Computed values

DFT-r2SCAN run on Nb12Bi3Sb [Pmmm] finished: average Nb Bader charge = 0.34 e, average Bi Bader charge = -0.98 e, average Sb Bader charge = -1.11 e
r2SCAN+rVV10 run on C15H13MnN2O4 [P-1] finished: average N Bader charge = -1.29 e, average H Bader charge = 0.06 e, average Mn Bader charge = 1.19 e, average C Bader charge = 0.36 e, average O Bader charge = -1.21 e
DFT-r2SCAN run on PdCoSc2C [P4/mmm] finished: average Sc Bader charge = 1.66 e, average Co Bader charge = -0.07 e, average Pd Bader charge = -1.53 e, average C Bader charge = -1.72 e
r2SCAN+rVV10 run on ZrPu2Tl3Te6 [C2/m] finished: average Tl Bader charge = 0.49 e, average Pu Bader charge = 1.50 e, average Zr Bader charge = 1.74 e, average Te Bader charge = -1.03 e
DFT-r2SCAN run on Hf6PdC4 [Cmcm] finished: average Hf Bader charge = 1.79 e, average Pd Bader charge = -2.07 e, average C Bader charge = -2.17 e
r2SCAN+rVV10 run on GaSr3Na3P4 [P63mc] finished: average Na Bader charge = 0.81 e, average Sr Bader charge = 1.40 e, average Ga Bader charge = 0.66 e, average P Bader charge = -1.82 e
DFT-r2SCAN run on Nb2Co12P7 [P-6] finished: average Nb Bader charge = 1.43 e, average Co Bader charge = 0.14 e, average P Bader charge = -0.65 e
DFT-r2SCAN run on MgScY [P4/nmm] finished: average Mg Bader charge = -0.41 e
DFT-r2SCAN run on PdSc3C [Imma] finished: average Sc Bader charge = 1.58 e, average Pd Bader charge = -2.40 e, average C Bader charge = -2.34 e
DFT-r2SCAN run on Ti4W2C3P3 [C2/c] finished: average Ti Bader charge = 1.61 e, average W Bader charge = 1.35 e, average C Bader charge = -1.82 e, average P Bader charge = -1.22 e
r2SCAN+U run on alpha-Pu2O3 finished: average Pu Bader charge = 2.06 e, average O Bader charge = -1.37 e
DFT-r2SCAN run on BiLiSe2 [R-3m] finished: average Li Bader charge = 0.91 e, average Bi Bader charge = 1.18 e, average Se Bader charge = -1.04 e